First-principles data

| Compound | Space group | System | Method | Remark | Magnetic moment per atom [Bohr magnetons per atom] |
|---|---|---|---|---|---|
| CoB (cobalt monoboride) | P6_3/mmc, No. 194 | constrained to the PtB lattice | revTPSS | - | 0.0 |
| CoNiZnSi | F-43m | - | HSE12s | doubtful | 0.4 |
| CuV3 | Pm-3n, No. 223 | - | r²SCAN | - | 0.4 |
| ZrV2S5Se | Cm | - | r²SCAN | - | 0.2 |
| TaCoO3 | R-3, No. 148 | - | HSE | - | 0.4 |
| TiIrCoIn | F-43m | - | optB88-vdW+SOC | - | 0.3 |
| Fe2RuAl3 | P4/mmm | - | rev-vdW-DF2 | - | 0.2 |
| FeBi2 | Pnnm | - | r²SCAN | - | 0.7 |
| TiCl3 | R-3 | at 3 GPa | PBEsol+SOC | - | 0.2 |
| Fe2TlNaS4 | C2, No. 5 | - | optB86b-vdW+U | - | 0.0 |
| WTiSi2O8 | Imm2, No. 44 | - | SOGGA | - | 0.0 |
| NiPd4 | I4/mmm, No. 139 | uniaxial [110] strain of +2% | GGA-PBEsol | - | 0.4 |